First-principles data

Co$_4$OF$_6$ (Ccce, no. 68)
functional: PBE+U
magnetization M: 0.00 Bohr magnetons per atom

tantalum niobium phosphide TaNb$_2$P$_3$ (I4/mmm, no. 139)
functional: PBEsol
electronic density of states near the Fermi level (within about 0.2 eV): 0.716 states/eV per atom

calcium acetylide-III
functional: LDA
total energy with respect to the I4/mmm structure: -6.16 meV/atom

lutetium indium aluminum oxide LuInAl$_2$O$_6$ (Cm, no. 8)
functional: r²SCAN
computed minimum vertical band gap: 3.991 eV

barium tantalum sulfide BaTaS$_3$ (P6$_3$/mmc, no. 194)
functional: PBEsol
computed bandgap: 0.00 eV

In$_4$Se$_3$S (Pm-3m, no. 221)
functional: PBEsol
lowest q = 0 optical phonon frequency ν$_{opt}$ (minus sign if imaginary): 34.28 cm^-1

lutetium lanthanum telluride LuLaTe$_6$, 2D sheet, in-plane ε$_{xx}$ = ε$_{yy}$ = -1.5%
functional: PBE
remark: doubtful
E$_{vac}$ − E$_F$: 4.80 eV

wurtzite cadmium selenide (P6$_3$mc, no. 186), initially wurtzite
functional: HSE06@PBE
computed minimum vertical band gap: 1.372 eV
measured: band gap = 1.7 eV (bulk)

lanthanum monoxide (Fm-3m, no. 225)
functional: PBEsol
D$_{calc}$: 7.794 g/cm3
average distance from each atom to its closest neighbor: 2.546 Å
lattice parameter a: 5.092 Å
⟨d⟩ from the La site to its 6 NNs: 2.546 Å
measured: a = 5.144 Å (rock salt, phase prepared at high pressure)

In3AlP3As (P3m1), +1.5% uniaxial strain along [0001], other dimensions held
functional: LDA
remark: doubtful: the gap is so narrow that the bands may be inverted
m$_e$*: 0.04 m_0

rhombohedral bismuth
functional: LAK
remark: doubtful: it relaxed to a cell whose proportions differ from the given one's by over 8%
electronic density of states near the Fermi level (within about 0.4 eV): 0.148 states/eV per atom

Ti6InPb (P-6m2), -3% biaxial strain in the (11-20) plane
functional: LDA
electronic density of states near the Fermi level (within about 0.2 eV): 1.071 states/eV per atom
E(ε) − E(0): 15.24 meV/atom
average in-plane normal stress (+ tensile, − compressive): -2.635 GPa